DFT results

HgB4O7 in Pmn21 was studied in r2SCAN meta-GGA, where its electron effective mass m_e* along the b direction equals 0.69 m_e, its electron effective mass along the a axis equals 0.76 m_e and its conduction-band effective mass along c equals 0.85 m_e. Within r2SCAN meta-GGA, WLaO4Cl in Pnma is found to have a conduction-band effective mass along c of 0.80 m_e and an electron effective mass m_e* along the b direction of 2.2 m_e. Cr3VP6O24 in P1 was studied in r2SCAN+U, where its m_e* (20° from [01−1]) equals 5.6 m_e, its m_e* (17° from [1−10]) equals 6.5 m_e and its m_e* (8° from [101]) equals 16 m_e. Within r2SCAN+rVV10, Rb3KCe2Se6 in C2/m is found to have an electron effective mass m_e* along the b direction of 16 m_e. Within r2SCAN+rVV10, AuSbSe2 in R-3m is found to have an effective mass of conduction electrons within the a–b plane of 0.22 m_e and a conduction-band effective mass along c of 0.29 m_e. Within r2SCAN+rVV10, CaScInCl6 in P-31c is found to have an effective mass of conduction electrons within the a–b plane of 3.7 m_e and a conduction-band effective mass along c of 2.4 m_e. Within r2SCAN+rVV10, C10H16CdN2O4S4 in P-1 is found to have a m_e* at 7° from a of 2.6 m_e, a m_e* (19° from [111]) of 8.3 m_e and a m_e* (5° from [01−1]) of 30 m_e. Within r2SCAN+rVV10, RbTlB2Br8 in R-3 is found to have an effective mass of conduction electrons within the a–b plane of 1.3 m_e and a conduction-band effective mass along c of 3.2 m_e. sodium copper mercury bromide (Na2CuHgBr6) in P1 was studied in r2SCAN+rVV10, where its m_e* (11° from [011]) equals 5.6 m_e and its m_e* (10° from [01−1]) equals 20 m_e. Within r2SCAN+rVV10, Y2CaSe2S2 in P2/m is found to have an electron effective mass m_e* along the b direction of 0.34 m_e, a m_e* (2° from [101]) of 0.35 m_e and a m_e* (2° from [10−1]) of 1.1 m_e. Within r2SCAN meta-GGA, LuKP2S6 in P-1 is found to have a m_e* (17° from [01−1]) of 0.85 m_e, a m_e* (5° from [011]) of 1.8 m_e and an electron eff. mass (5° off the (100) normal) of 8.1 m_e. Within r2SCAN+rVV10, PbBF4Br in C2/m is found to have an electron effective mass m_e* along the b direction of 0.71 m_e, an electron effective mass at 20° from the c axis of 1.2 m_e and an effective mass of electrons in the [101] direction of 1.4 m_e. ZnAl2TeSe3 in P1 was studied in r2SCAN+rVV10, where its m_e* (6° from [110]) equals 0.18 m_e, its m_e* (2° from [1−10]) equals 0.30 m_e and its electron mass 5° off the ab-plane normal equals 0.42 m_e. Within r2SCAN meta-GGA, LuO3H3 in R-3 is found to have an effective mass of conduction electrons within the a–b plane of 0.48 m_e and a conduction-band effective mass along c of 0.47 m_e. barium yttrium fluoride (Ba2YF7) in C2/c was studied in r2SCAN meta-GGA, where its electron eff. mass (13° off the (100) normal) equals 0.59 m_e, its electron effective mass m_e* along the b direction equals 0.96 m_e and its electron effective mass at 13° from the c axis equals 1.1 m_e. Within r2SCAN+rVV10, C7H14Cl2N4O2Zn in P-1 is found to have a conduction-band effective mass along c of 6.6 m_e, a m_e* at 6° from a of 12 m_e and a conduction-band effective mass 5° off the ac-plane normal of 28 m_e.